Calculated properties

Task: estimate the r2SCAN+rVV10 result for a Ru atom (in C8H8O2Ru; bonded to 6 C, and to 2 Ru of the surface) of reacted tricarbonyl(1,3-cyclohexadiene)ruthenium (split into C8H8O2Ru (on Ru) and CO (on Ru)) on bare Ru(0001) (coverage 0.99 per nm²) (remark: other products may be lower).
Answer: minimum Ru–C bond length 2.01 angstrom, maximum Ru–C bond length 2.31 angstrom, shortest bond length Ru-Ru (to the surface) 2.55 Å, longest bond length Ru-Ru (to the surface) 2.60 Å and height h above the top non-H atom of the adsorbate-free slab 2.1 angstrom

Q: What does r2SCAN+rVV10 give for a Ru atom (bonded to 10 C, and to Al of the surface) of intact adsorbed RuCp2 on clean α-Al2O3(0001) surface (coverage 0.73 per nm²)?
A: The minimum Ru–C bond length is 2.17 angstrom, the maximum Ru–C bond length is 2.22 angstrom, the bond length between adsorbate Ru and surface Al is 2.88 angstrom and the height h above the top non-H atom of the adsorbate-free slab is 3.3 angstrom.

Q: What does r2SCAN+rVV10 give for a Ru atom (in C14H17Ru; bonded to 6 C, and to 3 Ir of the surface) of reacted Ru(EtCp)2 (split into C14H17Ru (on Ir) and H (on Ir)) on bare (111)-oriented iridium surface (coverage 0.98 per nm²) (remark: other products may be lower)?
A: The minimum Ru–C bond length is 2.00 angstrom, the maximum Ru–C bond length is 2.25 angstrom, the d_min(Ru_ads–Ir_surf) is 2.51 angstrom, the maximum bond length r_max(Ru–Ir_surf) is 3.24 angstrom and the height h above the top non-H atom of the adsorbate-free slab is 2.1 angstrom.

Task: estimate the r2SCAN+rVV10 result for a Ru atom (in C12H13Ru; bonded to 7 C, and to 2 Al and Ru of the surface) of reacted (benzene)(1,3-cyclohexadiene)ruthenium (split into C12H13Ru (on Al and Ru) and H (on Ru)) on clean RuAl(110) (coverage 1.00 per nm²) (remark: other products may be lower).
Answer: minimum Ru–C bond length 2.09 angstrom, maximum Ru–C bond length 2.27 angstrom, d_min(Ru_ads–Al_surf) 2.56 angstrom, maximum bond length r_max(Ru–Al_surf) 2.73 angstrom, d(Ru–Ru) to the surface 3.01 angstrom and height h above the top non-H atom of the adsorbate-free slab 2.2 angstrom